Within DD-r2SCANH with spin-orbit coupling, Ca$_{4}$SnS$_{5}$ (C2/m) is found to have a calculated band gap E$_{g}$ of 3.1 eV.

Within r2SCAN, Ta$_{2}$Fe$_{3}$Ge$_{2}$ (R3m) is found to have a volume per atom of 14 Å³/atom.

Within r2SCAN+rVV10, RaSnAs$_{2}$ (I4/mcm) is found to have a volumetric mass density of 6.91 g cm⁻³, an energy relative to competing phases of 4 meV per atom and an atomization energy per atom of 3.53 eV atom⁻¹.

Within r2SCAN+U, FeCrWO$_{6}$ (P4$_{2}$nm) is found to have a magnetic moment per atom of 0.2 Bohr magnetons per atom.

Rh$_{5}$Cd$_{2}$SiB$_{2}$ (P4/mbm) was studied in r2SCAN, where its E$_{f}$ equals -0.5 eV atom⁻¹.

Within r2SCAN, the (110) surface of GeAs (I4mm) is found to have an E$_{vac}$ − E$_{F}$ of 4.5 eV.

Ca$_{2}$Al$_{2}$S$_{5}$ (C2/c) was studied in HSE06, where its calculated band gap E$_{g}$ equals 4.4 eV.

Within r2SCAN, SrCdO2 (strontium cadmium oxide) (#166) is found to have a magnetic moment per atom of 0.0 Bohr magnetons per atom.

Hf8C4N3 (C2/m) was studied in r2SCAN+rVV10, where its volumetric mass density equals 13.14 g cm⁻³, its energy relative to competing phases equals 1 meV per atom, its atomization energy per atom equals 8.05 eV atom⁻¹ and its Fermi-level density of states equals 0.21 per eV per atom.

the (001) D023-ZrGa$_{3}$ surface was studied in r2SCAN, where its surface energy equals 1.3 J m-2.

Li$_{2}$In$_{5}$As$_{3}$Te$_{4}$ (I$\bar{4}$m2) was studied in r2SCAN+rVV10, where its volume per atom equals 30 Å³/atom.

Within r2SCAN+rVV10, ThNi3 (P63/mmc) is found to have a magnetic moment per atom of 0.0 Bohr magnetons per atom.

Within RPBE, the (111) Y$_{2}$Ni$_{7}$Pt$_{48}$Zn$_{7}$ surface (Fm$\bar{3}$m) is found to have a RPBE adsorption energy of H of -0.46 eV, an E$_{ads}$ of OH (RPBE) of -0.41 eV and a RPBE adsorption energy of H relative to that of OH of -0.05 eV.

Within r2SCAN, SrGeO$_{3}$ (P$\bar{1}$) is found to have an E$_{f}$ of -2.5 eV atom⁻¹.

the (001) Ca$_{4}$SnSe$_{4}$S surface (C2/m) was studied in r2SCAN, where its ionization energy equals 5.0 eV.

Li$_{2}$SrS$_{2}$ (Pnma) was studied in r2SCAN, where its calculated band gap E$_{g}$ equals 3.4 eV.

YbGeF$_{6}$ (R$\bar{3}$) was studied in HSE06, where its calculated direct band gap equals 1.55 eV.

Vac$_{O}^{0}$ in Li$_{2}$Mg$_{3}$HfW$_{2}$O$_{12}$ (R3) was studied in r2SCAN+U, where its vacancy-induced Δμ$_{tot}$ equals 2 μB.

Within r2SCAN, TiAs$_{2}$ (I4/mcm) is found to have a volume per atom of 17 Å³/atom.

TlIn$_{3}$O$_{3}$(OH)$_{5}$F (Pmn2$_{1}$) was studied in HSE06+D3, where its calculated band gap E$_{g}$ equals 2.5 eV.

SiTe2 (I-42d) (no spin) was studied in r2SCAN+rVV10, where its volumetric mass density equals 4.73 g cm⁻³ and its atomization energy per atom equals 3.35 eV atom⁻¹. Measurements on SiTe2 (phase not stated) find a density of 4.39 g/cm³.

the (110) PdCr$_{2}$O$_{6}$ surface (P4$_{2}$/mnm) was studied in r2SCAN, where its surface energy equals 1.0 J m-2.

Cu$_{3}$In$_{3}$SnBi$_{2}$ (P3m1) was studied in r2SCAN, where its volumetric mass density equals 8.56 g cm⁻³, its energy relative to competing phases equals 81 meV per atom, its atomization energy per atom equals 2.94 eV atom⁻¹ and its Fermi-level density of states equals 0.37 per eV per atom.

Within r2SCAN, RhPdCu$_{2}$ZnAl$_{3}$ (P4mm) is found to have a volume per atom of 13 Å³/atom.